Calculated properties

Within rSCAN, neutral V_{S} (next to 4 N, 2 S, 2 Se and 5 Ta) in Ta4N4SeS3 (I4mm, No. 107) (24-atom cell, μ_i = μ_i(pure element)) (remark: doubtful: it includes the strain energy of another functional's geometry) is found to have a formation enthalpy of 1.18 eV.

Within rev-vdW-DF2, neutral Ge_{Sn} in SnGeO2 (P4/nmm, No. 129) (32-atom cell, μ_i = μ_i(pure element)) is found to have a formation enthalpy of 0.42 eV.